{"formula": "RuFe intermetallic", "sg": "Cmmm, no. 65", "case": "at 16 GPa", "xc": "DFT-PBE", "near-Fermi-level density of states (DOS, window half-width ≈ 0.2 eV) [states/eV per atom]": 1.276, "mean Fermi velocity ⟨vF⟩ [10⁵ m/s]": 3.898, "electron spin polarization in an energy window around EF [%]": -4.36, "largest local magnetic moment (spin contribution) [μB]": 2.459}
{"formula": "cubic Laves phase Au2Na", "xc": "DFT (r2SCAN)", "near-Fermi-level density of states (DOS, window half-width ≈ 0.2 eV) [states/eV per atom]": 0.239}
{"formula": "C40 tantalum disilicide", "sg": "P6422, no. 181", "case": "-2.25% equibiaxial strain in (11-20), other strain components zero", "xc": "DFT (LDA)", "near-Fermi-level density of states (DOS, window half-width ≈ 0.2 eV) [states/eV per atom]": 0.318}
{"formula": "ordered GaTe0.5S0.5", "sg": "P4/mmm, no. 123", "case": "at 2 GPa", "xc": "DFT-PBE", "near-Fermi-level density of states (DOS, window half-width ≈ 0.2 eV) [states/eV per atom]": 0.310, "mean Fermi velocity ⟨vF⟩ [10⁵ m/s]": 9.538}
{"formula": "ordered Hf0.75Zr0.25", "sg": "Pmm2, no. 25", "case": "-1.2% biaxial strain parallel to (010)", "xc": "DFT-PBEsol", "near-Fermi-level density of states (DOS, window half-width ≈ 0.2 eV) [states/eV per atom]": 0.848, "mean Fermi velocity ⟨vF⟩ [10⁵ m/s]": 3.136, "total energy per atom referenced to zero strain [meV atom⁻¹]": 4.051, "mean in-plane normal stress in the tension-positive convention [GPa]": -2.440}
{"formula": "HfMoN2", "sg": "P-6m2", "xc": "r²SCAN+rVV10", "near-Fermi-level density of states (DOS, window half-width ≈ 0.2 eV) [states/eV per atom]": 0.245, "mean Fermi velocity ⟨vF⟩ [10⁵ m/s]": 2.319}
{"formula": "LiInTe2 (lithium indium telluride)", "sg": "R-3m, no. 166", "xc": "PBE+D3", "remark": "doubtful", "near-Fermi-level density of states (DOS, window half-width ≈ 0.2 eV) [states/eV per atom]": 0.218}
{"formula": "SrCuZnGe2 (strontium copper zinc germanide)", "sg": "I-4m2, no. 119", "case": "+1.5% biaxial strain parallel to (001)", "xc": "DFT-PBE", "near-Fermi-level density of states (DOS, window half-width ≈ 0.2 eV) [states/eV per atom]": 0.264, "total energy per atom referenced to zero strain [meV atom⁻¹]": 3.358, "mean in-plane normal stress in the tension-positive convention [GPa]": 1.662}
{"formula": "WAs2 (tungsten diarsenide)", "sg": "I4/mmm, no. 139", "xc": "r²SCAN+rVV10", "remark": "doubtful: it relaxed to a cell whose proportions differ from the given one's by over 8%", "near-Fermi-level density of states (DOS, window half-width ≈ 0.2 eV) [states/eV per atom]": 0.701, "mean Fermi velocity ⟨vF⟩ [10⁵ m/s]": 5.197}
{"formula": "AgInOSe", "sg": "P3m1, no. 156", "xc": "DFT (r2SCAN)", "near-Fermi-level density of states (DOS, window half-width ≈ 0.2 eV) [states/eV per atom]": 0.435}
{"formula": "TiSe2 (titanium diselenide)", "case": "2D slab", "xc": "DFT-PBE", "near-Fermi-level density of states (DOS, window half-width ≈ 0.2 eV) [states/eV per atom]": 0.274}
{"formula": "ordered Sr0.5Ba0.5RuO3", "sg": "Fm-3m, no. 225", "case": "-4.5% biaxial strain parallel to (001)", "xc": "DFT-PBE", "near-Fermi-level density of states (DOS, window half-width ≈ 0.2 eV) [states/eV per atom]": 0.726, "total energy per atom referenced to zero strain [meV atom⁻¹]": 48.09, "mean in-plane normal stress in the tension-positive convention [GPa]": -12.36}
{"formula": "HfTa4C5 (tetratantalum hafnium pentacarbide)", "sg": "C2/m, no. 12", "case": "-2.4% strain along the [010] axis, no transverse cell relaxation", "xc": "DFT-PBEsol", "near-Fermi-level density of states (DOS, window half-width ≈ 0.2 eV) [states/eV per atom]": 0.266, "total energy per atom referenced to zero strain [meV atom⁻¹]": 13.23, "uniaxial stress (+ tensile, − compressive) [GPa]": -16.12}
{"formula": "MoP (molybdenum phosphide)", "sg": "P63/mmc, no. 194", "xc": "rev-vdW-DF2", "near-Fermi-level density of states (DOS, window half-width ≈ 0.2 eV) [states/eV per atom]": 0.428, "mean Fermi velocity ⟨vF⟩ [10⁵ m/s]": 5.990}
{"formula": "ordered Nb0.5Ta0.5Te2", "sg": "P-6m2, no. 187", "xc": "rev-vdW-DF2", "near-Fermi-level density of states (DOS, window half-width ≈ 0.2 eV) [states/eV per atom]": 0.983}
{"formula": "CoNi2AgAl4", "sg": "P4/mmm", "xc": "revTPSS", "near-Fermi-level density of states (DOS, window half-width ≈ 0.2 eV) [states/eV per atom]": 0.505}